When Mg8Ni5PdCu2 (space group P2/m) is calculated with DFT-PBEsol, the DOS within ~0.4 eV of EF is 0.480 states/eV per atom and the mixing enthalpy with respect to R-3m Mg4Pd3Cu and R-3m Mg4Ni3Cu is 3.872 meV atom⁻¹.
When a neutral Cd vacancy (site 2 of 5) in MgCd5STe5 (space group P3m1) (36-atom cell) is calculated with DFT-PBEsol (remark: doubtful), the net μ_spin per cell is 0.214 μB and the maximum local spin moment is 0.034 μB.
We ran DFT (r2SCAN) on a neutral C interstitial (C_i) in tetragonal YGa6Al (space group P4/mmm) (supercell of 64 atoms) and found that its maximum host-atom displacement is 0.436 angstrom.
When monoclinic AuCuGe4P4 (space group P2/c) is calculated with DFT (LDA), the calculated bandgap is 0.00 eV.
We ran DFT-PBEsol on As at the Sn position (AsSn) in orthorhombic Sn2Ge3Si3 (space group Amm2) (1/8 substitution) and found that its substitutional energy is 0.25 eV.
When Hg substituting for Al (4-fold site) in Ba5Al5Sn (space group P-6m2) (1 in 20) is calculated with rMS-RPBEl, the DOS within ~0.4 eV of EF is 0.388 states/eV per atom.
We ran PBEsol+DMFT on Mn at the Cu position (MnCu) in tetragonal Ba2MgCu2 (space group P4/mbm) (doped with 25% manganese) and found that its long-time d-shell moment in the paramagnet (maximum over sites) is 3.785 μB and its largest instantaneous d-shell moment m_inst is 3.828 μB.
When triclinic TiRhPtCu (space group P-1) is calculated with PBEsol+DMFT, the long-time d-shell moment in the paramagnet (maximum over sites) is 0.072 μB, the largest instantaneous d-shell moment m_inst is 1.551 μB and the ratio of the quasiparticle effective mass to the band mass is 1.113.
When tetragonal W4PtCuAl10 (space group I4/mmm) is calculated with hybrid DFT (HSE06), the enthalpy of formation is -0.17 eV/atom.
When the (010) surface of Si3Ge2Sn (space group Cm) (8.0 Å film, hydrogen-capped) is calculated with DFT (r2SCAN), the surface energy referenced to the bulk and molecular H2 is 0.217 J/m2.
We ran DFT (r2SCAN) on a neutral Ba vacancy in Ba2ScTiO6 (space group Fm-3m) (30-atom cell, from the pure elements) and found that its E_f is 9.86 eV.
When the (010) facet of orthorhombic Mg8Ag2In (space group Imm2) (14.2 Å slab) is calculated with DFT (LDA), the calculated bandgap is 0.00 eV.
We ran r2SCAN+SOC on the (11-20) facet of hexagonal Mg4IrPtAl2 (space group P-6m2) (10.8 Å slab) and found that its WF is 4.20 eV.
When the (100) surface of LaInO (space group P4/nmm) (10.1 Å film) is calculated with DFT (r2SCAN), the DOS within ~0.2 eV of EF is 0.207 states/eV per atom.
When the (100) surface of Ti2Se (space group C2/m) (13.7 Å film) is calculated with r2SCAN+SOC (remark: doubtful: it includes the strain energy of another functional's geometry), the surface energy per unit area is 1.01 J/m2.
We ran SOGGA on the (110) facet of cubic TiFeCoSn (space group F-43m) (6.3 Å slab) (remark: doubtful: it includes the strain energy of another functional's geometry) and found that its surface energy per unit area is 2.30 J/m2.
We ran r2SCAN+rVV10 on the (100) facet of tetragonal PtNi3 (space group I4/mmm) (3.6 Å slab) and found that its magnetic moment is 0.74 μB per atom.
When orthorhombic Fe2CoNiGe8 (space group Immm) is calculated with DFT-PBEsol, the mixing enthalpy with respect to Cmmm FeCoGe4 and Cmmm FeNiGe4 is -2.344 meV atom⁻¹, the ν_VRH is 0.302, the longitudinal sound velocity vl (polycrystalline) is 5.332 km/s, the isotropic aggregate VS is 2.838 km/s and the elastic Debye temperature θD is 371.4 K.
When Sb at the S position (SbS) (site 1 of 6) in trigonal NbWMoS6 (space group P3m1) (1/24 substitution) is calculated with mBEEF (remark: doubtful: it includes the strain energy of another functional's geometry), the substitutional energy is 1.98 eV.
We ran DFT (LDA) on the (100) facet of orthorhombic SnPtO4 (space group Cmmm) (16.3 Å slab) (remark: doubtful: it includes the strain energy of another functional's geometry) and found that its surface energy per unit area is 1.83 J/m2.
When Sb at the Se position (SbSe) in tetragonal ZnIr2Se4 (space group I4_1/amd) (1/16 substitution) is calculated with DFT-PBEsol, the substitutional energy is 1.09 eV.
When monoclinic Ti3Fe5RuSi2Ge (space group Cm) is calculated with DFT (LDA) (remark: doubtful: it includes the strain energy of another functional's geometry), the enthalpy of formation is -0.78 eV/atom.
When the (101) surface of CoNbGe2 (space group P4/nmm) (13.5 Å film) is calculated with HSE03, the calculated bandgap is 0.00 eV.
When the (001) surface of CaMgAuAl (space group C2/m) (7.6 Å film) is calculated with DFT (r2SCAN), the WF is 3.26 eV.
When Al at the Sn position (AlSn) in monoclinic SrLa2SnO6 (space group P2_1/c) (1/4 substitution) is calculated with DFT (r2SCAN), the cell length a is 9.170 angstrom, the unit-cell edge length b is 5.616 angstrom, the unit cell dimension c is 5.969 angstrom, the average bond length at the dopant site (6 nearest neighbors) is 2.017 angstrom and the per-atom volume change ΔV/V0 is -1.933 %.
We ran B1WC on monoclinic AgZnHgGaS2Se2 (space group Cm) (remark: doubtful: it includes the strain energy of another functional's geometry) and found that its mixing enthalpy with respect to Cm AgHg2GaS2Se2 and Cm AgZn2GaS2Se2 is 5.456 meV atom⁻¹.
When trigonal AlSiS3 (space group P-31m) is calculated with DFT-PBEsol, the average electron effective mass is 0.43 mₑ.
When I at the Se position (ISe) in hexagonal Y2TeSe (space group P6_3/mmc) (1/8 substitution) is calculated with r2SCAN+D3(BJ)-ATM+SOC (remark: doubtful: it includes the strain energy of another functional's geometry), the substitutional energy is 2.75 eV.
When a neutral vacancy on the S sublattice (VS) (next to 1 Re and 2 Ta) in a sheet of TaMoReS6 (supercell of 27 atoms) is calculated with DFT-PBEsol, the electron affinity is 4.61 eV.
We ran DFT (r2SCAN) on the (11-20) surface of MgZnIn (space group P-6m2) (11.6 Å film) and found that its WF is 4.17 eV.
We ran DFT (LDA) on a neutral Co vacancy in ZrCo3Ni3Ge6 (space group P31m) (39-atom cell, from the pure elements) (remark: doubtful: it includes the strain energy of another functional's geometry) and found that its E_f is 1.04 eV.
We ran hybrid DFT (HSE06) on Sb at the Si position (SbSi) (site 2 of 2) in orthorhombic Ti10Ge3Si3 (space group Amm2) (1/6 substitution) (remark: doubtful: it includes the strain energy of another functional's geometry) and found that its substitutional energy is 0.87 eV.